Computed values

Zn₅PtTi₆ in Cmmm, orthorhombic by r²SCAN → Ti spin moment magnitude (with SOC) 0.71 μ_B